rhombohedral SrPtZnGa [R3m] by r²SCAN (remark: metallic, and in good metals electrons carry most of the heat) => Pugh ratio (K/G) 2.46, compressional wave velocity 3.71 km/s, transverse sound velocity 1.91 km/s, Debye velocity 2.14 km/s, Debye temperature 225 K, amorphous limit of the lattice thermal conductivity 0.52 W m-1 K-1
Nb3Fe8Ga [P3m1] by r²SCAN (remark: metallic, and in good metals electrons carry most of the heat) => Pugh ratio (K/G) 1.97, compressional wave velocity 5.72 km/s, transverse sound velocity 3.15 km/s, Debye velocity 3.51 km/s, Debye temperature 440 K, amorphous limit of the lattice thermal conductivity 1.2 W m-1 K-1
monoclinic Sn3TeSe6 [P2_1/m] by r2SCAN+rVV10 (remark: metallic, and in good metals electrons carry most of the heat) => Pugh ratio (K/G) 2.21, compressional wave velocity 2.81 km/s, transverse sound velocity 1.49 km/s, Debye velocity 1.67 km/s, Debye temperature 163 K, amorphous limit of the lattice thermal conductivity 0.35 W m-1 K-1
orthorhombic Ti6RhGa [Amm2] by r²SCAN (remark: metallic, and in good metals electrons carry most of the heat) => Pugh ratio (K/G) 3.28, compressional wave velocity 5.57 km/s, transverse sound velocity 2.59 km/s, Debye velocity 2.92 km/s, Debye temperature 343 K, amorphous limit of the lattice thermal conductivity 0.93 W m-1 K-1